Calculated properties

compound; space group; theory; bulk modulus [GPa]
Cu2InGaO4; P2/m; DFT-LDA; 169
LaSrPdAg; Amm2; SevenNet-l3i5 (machine-learned potential); 37
Sr2Cu3Ge; R-3m; HSE; 49
Zr3NbSi4; Pm; MACE-MPA-0 (machine-learned potential); 159
Ra2LuBiO6; Fm-3m; GGA-PBEsol; 129
ScPd2Ga; P63/mmc; GGA-PBEsol; 137
Pb2HgSSe2; Imm2; DFT-LDA; 65
Ga7N2P5; R3m; SevenNet-l3i5 (machine-learned potential); 87
NaGaVO4; I-4; MACE-MPA-0 (machine-learned potential); 43
Zr4InAl; P-6m2; MACE-MPA-0 (machine-learned potential); 103
ScGeS; P4/nmm; GGA-PBEsol; 95
Hf2Ta3NbN6; P-6m2; GGA-PBEsol; 328
La3Au3BiSbPH3; R3; SevenNet-0+D3(BJ) (machine-learned potential); 70
K5H4F; C2/m; PET-MAD-S 1.6 (machine-learned potential); 17
Mg4Pb2Se5S; C2/m; GGA-PBEsol; 62
Sc6Ir3Cu2Ag; Immm; PET-OMat-S (machine-learned potential); 122
KNaAg2Se2; P-3m1; GGA-PBEsol; 34
TiWC2; R3m; SevenNet-0 (machine-learned potential); 313
MgHfCoGa; F-43m; GGA-PBEsol; 122
Rb2CaCl2Br2; I4/mmm; GGA-PBEsol; 19
MgGa2PbN4; I-42m; GGA-PBEsol; 143
LaYNiCu; Amm2; PET-OMat-S (machine-learned potential); 59
LaHf2Zn; P4/mmm; GGA-PBEsol; 79
TbRu2B2; I4/mmm; MACE-MPA-0 (machine-learned potential); 83